Task: estimate the r2SCAN result for a Ge vacancy near the HfO2/Ge(001) interface (at a depth of 3.2 Å in the Ge from interface 1, between its upper (001) surface and HfO2, site bound to 4 Ge) (remark: one site in one model; a metastable level in HSE06; includes a wider rearrangement of the stack; not converged with the cell's size; the same calculation in HSE06 missed its lab check).
Answer: thermodynamic charge-state transition energy (0/-1) from the top of the germanium valence band 0.00 eV

Q: What does harmonic transition-state theory on rev-vdW-DF2 give for the bond-breaking step HCOOH* → CHOH* + oxygen adatom on rhodium (211) with a preadsorbed CH2CHCH2 density of 2.8 nm⁻² (in-plane cell area 1.07 nm²) (remark: this method missed its lab check on clean surfaces' barriers; the barrier may be too high, as the path starts above the reactants' lowest state; the layer rearranges into a higher form than its reference, and a lower one may exist)?
A: The log10 k_f(200 °C) in s⁻¹ is 0.4, the log10 k_f(300 °C) in s⁻¹ is 2.5, the log10 k_f(400 °C) in s⁻¹ is 3.9 and the log10 γ (reaction probability per gas-phase collision with the surface, no blocking by the layer, 300 °C) is -9.0.

Task: estimate the r2SCAN result for a hafnium–oxygen divacancy in monoclinic hafnia (P21/c) (O sublattice position coordinated by 3 Hf atoms, mean separation 2.08 Å, total spin magnetization 1 μB (charge state +1), 0 μB (charge state 0)) (remark: this method missed its lab check).
Answer: (+/0) donor level above the valence band 0.61 eV and (+/0) donor level below the conduction band 3.98 eV

Task: estimate the transition-state theory on r2SCAN+rVV10 with RPBE's prefactor result for an isolated Cu adatom at the B-type step (triangular microfacet) on Ni(111) (remark: this method missed its lab check on barriers; only a scale, as the barrier is under 3 kT).
Answer: single-path rate of terrace migration by hopping at 25 °C 1.6e+11 s⁻¹, single-path rate of terrace migration by hopping at 100 °C 2.6e+11 s⁻¹, single-path rate of terrace migration by hopping at 250 °C 4.4e+11 s⁻¹ and single-path rate of terrace migration by hopping at 400 °C 6e+11 s⁻¹

Q: What does RPBE+D4 give for Ag at the coincidence interface of Cu(111) with two sheets of 2H-MoS2 (1 solute per 1.04 nm², 19:12 surface unit cell match, twist angle 6.6°, MoS2 strain -0.2% and -0.2%) (remark: not checked against measurements; an idealized interface, with no sites tried inside the MoS2)?
A: The minimum segregation energy over all sites, relative to a substitutional site in bulk Cu (negative if bound) is -0.31 eV.

Q: What does LAK on r2SCAN geometries give for an H atom (neighbours In at 1.77 Å (which has 4 O); nearest O at 2.40 and 2.43 Å; H at 2.25 Å) at an O vacancy holding two H (charge 0; as two H on metals; the missing O was bonded to 1 In, 1 Ga and 1 Zn; nearest metals Ga at 1.7 Å, Zn at 2.1 Å, In at 2.3 Å, Ga at 3.3 Å and Ga at 3.7 Å) in a-InGaZnO (In:Ga:Zn = 1:4:1) (remark: such values missed their lab check, which had only other elements; a learned potential made the glass)?
A: The ²H QCC (C_Q) is 0.054 MHz and the EFG asymmetry parameter η is 0.19.

Q: What does transition-state theory on HSE06-D3(BJ)//r2SCAN+rVV10 give for the etch step (*Ge)(*Si)SiF2 + HF(g) + H2O(g) → (*Ge)SiF3 + *SiH + H2O(g) (HF breaking the Si-Si back bond, with H2O as the proton's relay; once the site has reacted with 1 HF) on H-covered Si0.5Ge0.5(100) surface (2×1, 1 H on each dimer atom) (Si with initial-state bonds to F at 1.60 and 1.61 Å, to Si at 2.35 Å and to Ge at 2.39 Å, 2.35 Å bond cleaving, in a 1.22 nm² cell) (remark: r2SCAN+rVV10 missed its lab check on barriers; a lower path may exist; one random arrangement of the alloy)?
A: The log10 of the elementary-step rate constant in s⁻¹ from the adsorbed state at T = 25 °C is -11.0, the log10 of the elementary-step rate constant in s⁻¹ from the adsorbed state at T = 250 °C is -1.7 and the log10 of the elementary-step rate constant in s⁻¹ from the adsorbed state at T = 600 °C is 3.1.

Q: What does G0W0@ωB97X-D3(BJ)//ωB97X-D3(BJ) give for gaseous CBrI (name: bromoiodomethylene)?
A: The negative of the energy of occupied level 1 relative to vacuum, counted from the highest, degenerate levels grouped is 9.2 eV, the negative of the energy of occupied level 2 relative to vacuum, counted from the highest, degenerate levels grouped is 10.2 eV, the negative of the energy of occupied level 3 relative to vacuum, counted from the highest, degenerate levels grouped is 10.5 eV, the negative of the energy of occupied level 4 relative to vacuum, counted from the highest, degenerate levels grouped is 12.6 eV, the negative of the energy of occupied level 5 relative to vacuum, counted from the highest, degenerate levels grouped is 12.8 eV and the negative of the energy of occupied level 6 relative to vacuum, counted from the highest, degenerate levels grouped is 13.8 eV.

Task: estimate the r2SCAN on r2SCAN+rVV10 geometries result for one N2 molecule in InGaZnO4 in non-crystalline form (remark: not checked against measurements; a learned potential made the glass).
Answer: median lowest-site insertion energy E_ins (5 cells, free-gas reference, negative = bound) 1.48 eV

Q: What does transition-state theory on r2SCAN+rVV10 give for the reaction Si-O + NH3 → Si-NH2 + H-O of one molecule with one Si-O bond in amorphous La2Si2O7 (at one 1.71 Å bond picked as typical, with the attacked Si bonded to 4 O, and the leaving O to 2 Si and 1 La at angles of 88° and 127° to the bond) (remark: not checked against measurements; a learned potential made the glass; other bonds change too; the highest of 2 saddles; includes the molecule's move from another atom, where it may react more easily; rough, as the saddle's unstable mode wasn't resolved; a higher saddle may lie on the way; no tunnelling or back reaction)?
A: The log10 of the frequency factor in s⁻¹ at 25 °C, zero-point term included is 14.3, the log10 of the frequency factor in s⁻¹ at 400 °C, zero-point term included is 13.8 and the log10 of the frequency factor in s⁻¹ at 900 °C, zero-point term included is 13.8.

Task: estimate the PBEsol ΔSCF on r2SCAN+rVV10 geometries result for an S atom (in a molecule with no bond to the surface; bonded to 3 O and C) of intact adsorbed MeSO3H on α-cristobalite SiO2(101) slab terminated by 2.4 Me3SiO and 2.4 OH groups per nm² of surface (coverage = 0.61/nm2) (remark: its lab check passed, but had no case like this; one of several forms of this termination).
Answer: S 2p3/2 BE (vs. E_vac of the adsorbate-free surface, one-point calibration to experiment) 173.34 eV

Task: estimate the rev-vdW-DF2 result for C diffusion in bulk Ru (remark: the same calculation in r2SCAN missed its lab check).
Answer: migration barrier of interstitial C 1.46 eV

Q: What does transition-state theory with Eckart tunneling on PBE0-D3(BJ)//ωB97X-D3(BJ) give for the gas-phase ligand exchange Nb(CH3)3Cl2 + BH3 → NbH(CH3)2Cl2 + BH2CH3 (remark: not checked against measurements; part of the path wasn't followed, so the barrier may be higher)?
A: The log₁₀ of the rate coefficient in cm³ molecule⁻¹ s⁻¹ at 100 °C in the high-pressure limit is -16.0, the log₁₀ of the rate coefficient in cm³ molecule⁻¹ s⁻¹ at 200 °C in the high-pressure limit is -15.3, the log₁₀ of the rate coefficient in cm³ molecule⁻¹ s⁻¹ at 300 °C in the high-pressure limit is -14.8 and the log₁₀ of the rate coefficient in cm³ molecule⁻¹ s⁻¹ at 400 °C in the high-pressure limit is -14.4.

Q: What does LC-ωPBE-D3(BJ)/SMD//B3LYP-D4 give for the process Br2 + Al(OH)2(AsH2)(H2O) → AsH2Br + AlBr(OH)2(H2O) in the aqueous phase (undissociated solutes at 1 mol L⁻¹ in pure water, no explicit solvent molecules) (remark: checked against only a few measurements)?
A: The ΔG at 25 °C is -262.8 kJ/mol.

Q: What does r2SCAN give for the recoil ejection of F from the surface of pristine Mo(100) after an uptake of 20.2 F atoms nm⁻² (0.79 nm² slab at 0 K, outermost F launched along the outward normal, 1 bond to substrate Mo) (remark: this method missed its lab check on differences between elements' cohesive energies; not converged with the k-mesh)?
A: The E_removal (neutral F to infinite separation, unrelaxed) is 5.51 eV.

Q: What does r2SCAN give for the complex formed by C on the P site and Sn on the In site in zincblende indium(III) phosphide (F-43m) (global-minimum configuration found for each charge state)?
A: The lowest principal elastic dipole moment at charge 0 (positive sign: defect expands the lattice) is -10.1 eV, the median of the three elastic dipole tensor eigenvalues for the defect with charge 0 (positive when the crystal tends to expand) is -9.5 eV and the maximum eigenvalue of the elastic dipole tensor P_ij for q = 0 (positive = expansive) is -9.5 eV.

Task: estimate the optB86b-vdW on r2SCAN geometries result for Os on the Al site in TiAl3 (titanium trialuminide) (I4/mmm) (lowest of the nonequivalent sites, elemental-reference or zero-vacancy-energy bounds for the rich limits, equilibrium with other compounds disregarded) (remark: not checked against measurements).
Answer: defect formation energy of dissolved Os, Ti-rich chemical potentials, bulk Os reference 0.01 eV and defect formation energy of dissolved Os, Al-rich chemical potentials, bulk Os reference 0.54 eV

Task: estimate the PBE0-D3(BJ) on r2SCAN+rVV10 geometries result for the reaction Si-O + H2 → Si-H + H-O of one molecule with one Si-O bond in amorphous Zn2SiO4 (at one 1.68 Å bond picked as typical, with the attacked Si bonded to 4 O, and the leaving O to 1 Si and 3 Zn at angles of 87°, 108° and 108° to the bond) (remark: a learned potential made the glass; reducing the cations instead may be far more favourable).
Answer: calculated zone-center band gap of the reacted supercell 4.83 eV

Q: What does r2SCAN ΔSCF give for Mg on Al's site next to S on N's site in wurtzite AlN (P63mc) (charge 0, atom: S with 3 Al at 2.19 Å and 1 Mg at 2.34 Å, part of the defect) (remark: such values missed their lab check, which had only other elements)?
A: The S 2p core-level shift with respect to S_N in the +1 charge state is -0.79 eV, the initial-state component of the S 2p XPS chemical shift, referenced to sulfur substituting for nitrogen in the +1 charge state is -0.82 eV and the core-hole screening contribution to the S 2p binding-energy shift with respect to substitutional S_N with charge +1 is 0.03 eV.

Task: estimate the ωB97X-D3(BJ) result for the ligand-exchange pathway from IrF6 + In(CH3)3 to Ir(CH3)F5 + In(CH3)2F in the gas phase.
Answer: R_Ir–F (reacting bond in reactant 1) 1.83 Å, MBO of the reacting Ir–F bond in reactant 1 0.96, q_Hirshfeld(Ir) in the first reactant 0.87 e, R_In–C (reacting bond in reactant 2) 2.15 Å, Mayer bond order in reactant 2 of the In–C bond involved in the reaction 1.03 and Hirshfeld atomic charge q(In) in the second reactant 0.60 e

Task: estimate the optB88-vdW on rev-vdW-DF2 geometries result for an ordered monolayer of the amine C12H27N (R-NH2 → RNH2*, R = dodecyl) on Pt(111) (clean surface) (packing density 3.75 molecules/nm², 1 per supercell) (remark: this kind of calculation missed its lab check; such changes were mostly too negative; noisy by about 0.05 eV).
Answer: ΔΦ -3.15 eV

Q: What does HSE06 give for Fe on Ga's site next to Li on Ga's site in wurtzite GaN (P63mc) (charge +1, spin 3, about Cs symmetry) (remark: may be spin-contaminated)?
A: The net spin magnetization summed over all Fe sites is 3.78 electrons, the net spin magnetization summed over all Ga sites is 0.09 electrons, the net spin magnetization summed over all Li sites is 0.07 electrons and the net spin magnetization summed over all N sites is 2.07 electrons.

Task: estimate the r2SCAN result for a Ga atom (neighbours O at 1.83, 1.85, 1.86 and 1.88 Å; nearest metal Ga at 2.92 Å) in am-Ga2O3 (quenched sample no. 5, free of defects) (remark: not checked against measurements; a learned potential made the glass).
Answer: initial-state ΔBE(Ga 1s) vs. the Ga mean in the defect-free film 0.39 eV

Q: What does PBEsol give for Ag_2 on clean RuAl(110) (lowest-energy structure found, unreacted with the surface) (remark: the same calculation in r2SCAN+rVV10 missed its lab check)?
A: The average adatom–adatom binding energy per atom of the cluster, isolated-adatom reference (positive = attractive) is 0.13 eV, the detachment energy of one atom to an isolated adatom is 0.26 eV, the energy per atom relative to the bulk metal is 0.17 eV and the E_b/n relative to isolated gas-phase atoms (positive = bound) is 2.92 eV.